| crystal | space group | case | functional | remark | result |
|---|---|---|---|---|---|
| α-quartz SiO2 | P3221 | defect pair of a Sn substitutional on Si and a F interstitial, lowest formation energy configuration for each q | DD-r2SCAN | the supercell may bias an open shell's anisotropy; not checked against measurements | lowest eigenvalue of the elastic dipole tensor in charge state 0 (positive for lattice expansion) 2.7 eV; median of the three elastic dipole tensor eigenvalues for the defect with charge 0 (positive when the crystal tends to expand) 5.7 eV; elastic dipole tensor, max. principal value (q = 0, > 0 for expansion) 13.0 eV |
| the reaction Ru(CH2CHCHCH2)(PhEt)* → Ru(cyclo[C(CH2CH2)CHCHCHCHCH])(CH2CHCHCH2)* + H* on Ru(10-15) precovered with 5.9 O per nm² | - | 1.69 nm² cell, PhEt: ethylbenzene | rev-vdW-DF2 | this method missed its lab check on clean surfaces' barriers; the layer rearranges into a higher form than its reference, and a lower one may exist; the search may have missed a lower arrangement of the layer; it binds differently on the clean surface | change in apparent activation energy relative to the clean surface, both measured from the gas phase 1.47 eV |
| Ni3Si | Pm-3m | vacancies created by randomly removing Si atoms, starting from ferromagnetic order, with defects on 23% of silicon positions, or 5.8 out of 100 sites in the crystal | DFT (PBEsol) | - | root mean square deviation (RMSD) of atomic positions from the lattice sites 0.04 Å; peak principal strain w.r.t. the perfect crystal of equal volume, any cell, error up to 2 percentage points 0.7 % |
| amorphous In-Zn oxide (In:Zn = 1:3) | - | O atom (bonded to 1 In and 3 Zn; 3.55 Å from the defect) at an O vacancy (charge 0; the missing O was bonded to 2 In and 1 Zn; nearest metals Zn at 1.2 Å, In at 1.9 Å, In at 2.1 Å, Zn at 3.2 Å and Zn at 3.4 Å) | r2SCAN meta-GGA | such values missed their lab check; a learned potential made the glass; the sign means little, as η is near 1 | ¹⁷O quadrupole coupling C_Q (eQV_zz/h) -2.02 MHz; electric field gradient asymmetry parameter 1 |
| SiH4 on Si-terminated tetragonal MoSi2(112) with 9.7 preadsorbed F atoms per nm² | - | slab cell with a surface area of 1.24 nm² | rev-vdW-DF2 | the surface itself rearranges; may include a further rebuilding of the surface | Bader charge on the adsorbate (net) 0.07 e; work function shift upon adsorption -0.26 eV; upper end of the adsorbate's harmonic vibrational spectrum 2207 1/cm |
| bare Pt(111) | - | ordered monolayer of the alkyne C20H38 (R-C≡CH → RCC* + ½ H2, R = octadecyl), 3.75 molecules per nm², 1 per cell | r2SCAN+rVV10 on rev-vdW-DF2 geometries | this kind of calculation missed its lab check; such changes were mostly too negative | ΔWF upon coating -2.36 eV |
| otherwise H-passivated Si(001)-2×1 surface with rebonded SB steps | - | reaction Br* + H* → HBr(g) (recombinative desorption) at the two atoms of the upper terrace's last dimer (Si-Br and Si-H), in-plane supercell area 4.73 nm² | RPBE//r2SCAN+rVV10 | r2SCAN+rVV10 missed its lab check on barriers; a structure isn't fully relaxed; no saddle was found | reaction barrier 2.53 eV |
| gaseous Si(NCO)4 | - | name: tetrakis(isocyanato)silane | binary-encounter-Bethe (BEB) theory on G0W0 levels//ωB97X-D3(BJ) | not checked against measurements | position of the maximum in the electron ionisation cross-section 92 eV |
| cluster of 3 Ru atoms on the bare GaAs(110) surface | - | most stable isomer identified, with any surface reaction | DFT (PBEsol) | the same calculation in r2SCAN+rVV10 missed its lab check; an atom lies within the surface; it reacts with the surface, and a lower structure may well be missing | energy per atom to break the cluster up completely into isolated adatoms on the surface 0.87 eV |
| an Al vacancy near the interface of pseudomorphic Al0.25Ga0.75N on GaN(0001) | - | 4.2 Å into the Al0.25Ga0.75N from interface 1, the Ga face, (0001), of GaN against Al0.25Ga0.75N, at a site bonded to 4 N | HSE06 hybrid DFT | one site in one model; a metastable level; a broken-symmetry spin state; this method missed its lab check | thermodynamic charge-state transition energy (+1/0) from the valence band top of GaN 0.74 eV; EC − Et (+1/0, GaN) 2.47 eV; thermodynamic charge-state transition energy (+1/0) from the valence band top of Al0.25Ga0.75N 0.91 eV; EC − Et (+1/0, Al0.25Ga0.75N) 2.80 eV |
| IrCp(CO)2 adsorbed on Ir(211) precovered with 7.7 NH per nm² | - | slab cell with a surface area of 1.82 nm² | rev-vdW-DF2 | - | Bader charge on the adsorbate (net) -0.42 e; work function shift upon adsorption 0.35 eV; upper end of the adsorbate's harmonic vibrational spectrum 3086 1/cm |
| HCOOH adsorbed on the Rh(111) surface with 1.9 preadsorbed acetylacetonate ligands per nm² | - | 1.57 nm² cell, acac: acetylacetonate | rev-vdW-DF2 | - | Bader charge on the adsorbate (net) -0.01 e; work function shift upon adsorption -0.12 eV; upper end of the adsorbate's harmonic vibrational spectrum 2945 1/cm |
| amorphous oxide of Ga and Zn in the atomic ratio 1:5 | - | O atom (bonded to 4 Zn; 3.55 Å from the defect) at an O vacancy (charge +2; the missing O was bonded to 1 Ga and 3 Zn; nearest metals Zn at 2.0 Å, Zn at 2.4 Å, Zn at 2.6 Å, Ga at 2.6 Å and Zn at 3.0 Å) | r2SCAN meta-GGA | such values missed their lab check; a learned potential made the glass | ¹⁷O quadrupole coupling C_Q (eQV_zz/h) -2.46 MHz; electric field gradient asymmetry parameter 0.47 |
| aqueous hydrolysis of the silicon–nitrogen bond by H2O in silicon nitride modeled as the Si(NH2)3-NH2 cluster | - | no further explicit waters, etchant at 1 mol/L, associative path | LC-ωPBE-D3(BJ)/SMD//B3LYP-D4 | this method missed its lab check; ωB97M-V's Si-N barriers are far below those from measured etch rates | ΔG‡(25 °C, largest rise from reactants or any earlier minimum) 99.3 kJ mol⁻¹; log₁₀(k_TST/s⁻¹) per bond (pure H₂O, 25 °C) -4.6 |
| interstitial O near the interface of HfO2/SiO2 on Si(001) | - | 0.6 Å into the Si from interface 1, the upper (001) face of Si against SiO2, bonded to 2 Si at charge 0, bonded to 2 Si at charge -2 | r2SCAN meta-GGA | one site in one model; one charge is only metastable; its rebonding leaves an atom further out short of a bond; the defect moves or rebonds away from this site; not converged with the cell's size; its depth differs with its charge; the same calculation in HSE06 missed its lab check | thermodynamic charge-state transition energy (0/-1) from the top of the silicon valence band 3.18 eV; thermodynamic charge-state transition energy (0/-2) from the top of the silicon valence band 2.12 eV |
| beta-Si3N4 | - | defect pair of a C substitutional on N and a N monovacancy, first N site 3-coordinate by Si, mean 1.73 Å, second N site 3-coordinate by Si, mean 1.74 Å, spin-only moments 0 μB (charge +2) and 1 μB (charge +1), charge +1 in a higher-lying local minimum | HSE06 + one-dimensional multiphonon theory | one charge is never the lowest (negative U); such values missed their lab check badly, and real capture can be far faster | hole trapping cross-section at 300 K, direct multiphonon mechanism, trap charge +1 before capture 4.9e-18 cm²; hole trapping cross-section at 150 K, direct multiphonon mechanism, trap charge +1 before capture 4e-19 cm²; hole trapping cross-section at 450 K, direct multiphonon mechanism, trap charge +1 before capture 1.5e-17 cm²; Cp (300 K, direct multiphonon capture, defect charge q = +1 before capture) 5.7e-11 cm³/s; Ea of the hole-capture cross-section σp(T) around 300 K (initial charge state q = +1) 0.08 eV |
| uncovered monoclinic ZrO2 (-111) | - | ligand transfer O* + TiF4 → O-TiF3* + F*, which hands F to a top Zr atom (originally bonded to 6 O), 1.33 nm² slab cell | HSE06-D3(BJ)//r2SCAN+rVV10 | not checked against measurements | adsorption energy of the reactant in the initial state, negative when bound -2.94 eV; energy change from the separated reactants to the product -2.82 eV |
| Ga/Mo co-substituted rutile TiO2 (2 Ga and 1 Mo per 16 f.u., each replacing one Ti) | - | lowest-energy configuration found, relaxed at zero stress, space group Cm, ideal rutile axes a ≤ b, single domain, clamped, 0 K | DFT (PBEsol) | the same calculation in r2SCAN+rVV10 missed its lab check; functionals disagree on whether it's polar; the cell is polar, so this may be a frozen ferroelectric's response; undoped rutile TiO2 comes out much too soft | ΔD/(ε0 ΔE) along c between E = ±1 MV/cm 251; induced polarization P_ind at E = 1 MV/cm (along c, stiffer polarity) 16.90 μC/cm2; dielectric energy density at 1 MV/cm along the stiffer of the ±c directions 7.34 J/cm³; polarization change ΔP from 0 to 1 MV/cm along the softer of the ±c directions 27.38 μC/cm2; energy storage density at 1 MV/cm in the softer direction along the c axis 10.25 J/cm³ |
| alpha-Al2O3 | R-3c | defect pair of a Cl substitutional on O and a Zn substitutional on Al, charge +1, spin 1/2, about C1 symmetry, nucleus: Al with 5 O at 1.78 to 2.03 Å and 1 Cl at 2.25 Å, 2.03 Å from the atom with the most spin | r2SCAN on HSE06 geometries | - | ∫(ρ↑ − ρ↓) dV over the atom's Voronoi cell -0.005 electrons |
| Hf interfacial diffusion along the coincidence boundary between Cu(111) and 3C-SiC(111) terminated by Si | - | commensurate 13:9 interface supercell, rotated 13.9°, SiC strained -1.4%/-1.4% | RPBE | the same calculation in r2SCAN missed its lab check; an idealized interface | activation energy Q for diffusion parallel to [-101], incl. any defect formation 1.87 eV; activation energy Q for diffusion parallel to [1-21], incl. any defect formation 1.87 eV; activation energy in the easiest direction minus the bulk value 0.42 eV; Ea,gb(min) − Ea,bulk + ΔE_seg -0.48 eV |
| polar orthorhombic (Pca21) ZrO2 with Ho on 6.25% of the cation sites and compensating vacancies on 1.56% of the O sites | - | fully relaxed, single Zr30Ho2O63 SQS | r2SCAN meta-GGA | not checked against measurements | isotropic aggregate bulk modulus, (KV + KR)/2 201 GPa; shear modulus G (VRH) 97 GPa |
| ZrSiO4 | I41/amd | Y on Zr's site, charge +1, spin 1, about C1 symmetry, nucleus: O with 1 Si at 1.66 Å and 2 Zr at 2.13 to 2.81 Å, 5.08 Å from the atom with the most spin | r2SCAN on HSE06 geometries | in a test radical the isotropic part was over 25% off the all-electron value | ¹⁷O isotropic hyperfine coupling constant -37.4 MHz; ¹⁷O dipolar hyperfine coupling T (A∥ = a_iso + 2T) -38.8 MHz |
| amorphous oxide of Ga and Zn in the atomic ratio 1:1 | - | O atom (bonded to 3 Ga; 3.47 Å from the defect) at interstitial H (charge -1; as a hydroxyl; nearest metals Ga at 2.3 Å, Zn at 2.4 Å, Zn at 2.6 Å, Zn at 2.7 Å and Zn at 2.9 Å) | LAK on r2SCAN geometries | such values missed their lab check; a learned potential made the glass; metals trap two of the electrons | ¹⁷O quadrupole coupling C_Q (eQV_zz/h) 4.88 MHz |
| N on O's site in amorphous Ga-Zn oxide (Ga:Zn = 1:2) | - | charge 0, with N bonded to Ga at 1.94 Å, Ga at 1.96 Å, Zn at 2.02 Å, Zn at 2.19 Å | r2SCAN meta-GGA | a learned potential made the glass | net atomic charge of that N from Bader analysis -1.26 e |